DFT results

amorphous HfO2 with 6.7 OH per nm², reaction O-H* + AlCl3 → O-AlCl2* + HCl (first ligand exchange), 1.19 nm² cell by r2SCAN+rVV10 (remark: this method missed its lab check on barriers; a higher saddle may lie on the way; a more strongly bound state lies off this path; one patch of a glass that a learned potential made) -> activation barrier relative to the adsorbed state 0.90 eV, maximum uphill energy along the full pathway through desorption, from any state to any later one 1.11 eV
*CH3CH → *CH3C + *H on the Al/Ni-terminated NiAl(110) facet by optB88-vdW//rev-vdW-DF2 (remark: the same calculation in rev-vdW-DF2 missed its lab check) -> Ea from the adsorbed reactant 0.40 eV
3C-SiC, Ca-for-Si substitution, charge +1, 3 unpaired electrons, no free-carrier scattering, 1e20 defects/cm³ by PBEsol (partly with r2SCAN force constants) + T-matrix and Boltzmann transport (remark: the same calculation in r2SCAN missed its lab check on dopants that give free carriers; the defect's scattering is probably a little low; leaves out scattering by the defect's spin or reorientation; may not be converged in the phonon mesh; from a small supercell, whose images affect the defect strongly) -> relative lowering of the 300 K lattice thermal conductivity 63 %, 300 K thermal resistivity rise due to defects 3.6 m K/kW
exchange reaction WOCl4(g) + BH3(g) → WH(O)Cl3(g) + BH2Cl(g) by PBE0-D3(BJ)//ωB97X-D3(BJ) (remark: not checked against measurements) -> ΔrH(298 K) -24.5 kJ/mol
pristine C54 TiSi2(001), surface Ti atom (bonded to H and 8 Si, and to B of the adsorbate; level with the adsorbate-free surface's top heavy atom) beside reacted B2H6 (rearranged), coverage 0.64 per nm² by r2SCAN ΔSCF on r2SCAN+rVV10 geometries (remark: its lab check passed, but had no case like this; the thin slab distorts; the surface is metastable, as it has a lower form; its calibration, in a metal, may not carry over; other products may be lower) -> Ti 2p3/2 core-electron binding energy (CEBE) from EF on a scale anchored to one measured line 453.95 eV
orthorhombic Ta3S2 (space group No. 39), r2SCAN structure, axes c < a < b by HSE06 + Boltzmann transport with a constant relaxation time (remark: the same calculation in r2SCAN missed its lab check on Hall coefficients for a constant mean free path; its Fermi surface is small, so slight doping could change this greatly; it may really have a gap in this method; so anisotropic that a polycrystal's value can lie far from the mean) -> 295 K ordinary Hall coeff. (low field, B along a, − for electrons, + for holes) 390 ×10⁻¹⁰ m³/C, ordinary RH (B ∥ b, B → 0, 295 K) 95.2 ×10⁻¹⁰ m³/C, ordinary Hall resistivity per unit field ρH/B at 295 K for weak B along c (negative for electron-like conduction) -276 ×10⁻¹⁰ m³/C, ordinary RH at 295 K (low-field limit, directional average, negative if electron-like) 69.8 ×10⁻¹⁰ m³/C
Y3Al5O12 garnet, Si interstitial defect, with the pure elements as reservoirs by HSE06 (remark: a lower state may be missing; not checked against measurements) -> defect formation energy with EF halfway between the VBM and CBM 2.54 eV, stable charge state q at midgap EF 4 e, formation energy at the VBM for charge state +4 -10.05 eV, formation energy at the VBM for charge state +2 -2.57 eV, formation energy at the VBM for charge state 0 7.77 eV
F-terminated Si(100)-(2×1) (one F per dimer atom), etch step (*Si)2(*SiF)SiF + H2O(g) → (*Si)2SiF(OH) + *SiHF (H2O breaking the Si-Si dimer bond), 1.18 nm² cell by HSE06-D3(BJ)//r2SCAN+rVV10 with a ωB97M-V cluster correction (remark: not checked against measurements) -> E_ads = E(surface + reactant) − E(surface) − E(reactant) -0.47 eV, product energy minus the sum of the isolated reactant energies -1.34 eV
bare MgO(100) slab, etch step *Mg + *OH + HBr(g) → *Mg-Br + H2O(g) (HBr turning OH into H2O; once the site has reacted with 1 HBr), 1.41 nm² cell by r2SCAN+rVV10 (remark: not checked against measurements) -> E_ads = E(surface + reactant) − E(surface) − E(reactant) -0.70 eV, overall reaction energy (isolated reactants to isolated products) 0.57 eV, relative energy of the adsorbed product state (separated reactants = 0) 0.28 eV, energy required to desorb the volatile reaction product 0.28 eV
low-density amorphous InGaZnO4 (4.75 g/cm³), Ga atom (with a share of the trapped electrons; neighbours O at 1.87, 1.89 and 1.94 Å; nearest metal In at 2.95 Å; 1.7 Å from the defect) at an O vacancy (charge 0; the missing O was bonded to 1 In, 1 Ga and 1 Zn; nearest metals In at 1.7 Å, Ga at 1.7 Å, Zn at 2.4 Å, Ga at 3.0 Å and Zn at 3.7 Å) by LAK on r2SCAN geometries (remark: such values missed their lab check; a learned potential made the glass) -> C_Q (e²qQ/h) of ⁷¹Ga 16.4 MHz, ηQ 0.78
gas-phase reaction Si2Cl6 + NH3 → Si(SiCl3)Cl2(NH2) + HCl by ωB97M(2)//PBE0-D3(BJ) (remark: not checked against measurements; the barrier from the reactants' complex may be much higher) -> enthalpy of activation at 298 K (one step, relative to separated reactants) 44.2 kJ/mol
Rh-rich (1 1 1) antiphase boundary with displacement vector 1/2[1 -1 1] in CsCl-type RhAl by LAK + Landauer transport (remark: the same calculation in r2SCAN missed its lab check on pure metals' clean boundaries; may not be converged) -> AR 1.45 fΩ m², mean electron reflectivity 37.1 %, Landauer conductance per unit area 0.2553 ×10¹⁵ S/m²
reaction CH2NH* → CH2* + NH* on Mo/Si-terminated tetragonal MoSi2(110) by harmonic transition-state theory on rev-vdW-DF2 (remark: this method missed its lab check on barriers) -> log10 kf(200 °C) in s⁻¹ -0.3, log10 kf(300 °C) in s⁻¹ 2.2, log10 kf(400 °C) in s⁻¹ 4.0, 300 °C reverse rate constant per site at unit coverages, log10(k/s⁻¹) -4.2, log10 of the reaction probability per gas-surface collision at 300 °C 0.0
ligand-exchange intermediate for MoO2Br2(g) + BCl3(g) → MoO2BrCl(g) + BBrCl2(g), singlet, with both the old and the new bonds by PBE0-D3(BJ)//ωB97X-D3(BJ) (remark: not checked against measurements) -> ΔH(298 K) relative to separated reactants 36.2 kJ/mol
ferroelectric LiTaO3, W interstitial defect, with the pure elements as reservoirs by r2SCAN with HSE06 band edges (remark: a lower state may be missing; an unsure finite-size correction; the guest may have taken a host atom's site; not checked against measurements) -> defect formation energy with EF halfway between the VBM and CBM -1.81 eV, stable charge state q at midgap EF 6 e
H-passivated Si(001)-2×1, except at the reaction site, with a single subsurface Sb atom just below that site, reaction Cl* + H* → HCl(g) (recombinative desorption) at the two atoms of one dimer (Si-Cl and Si-H), 2.36 nm² cell by rev-vdW-DF2//r2SCAN+rVV10 (remark: r2SCAN+rVV10 missed its lab check on barriers) -> forward reaction barrier, Ea,fwd 1.92 eV, activation energy of the reverse reaction starting from the adsorbed products 0.10 eV, maximum uphill energy along the full pathway through desorption, from any state to any later one 1.94 eV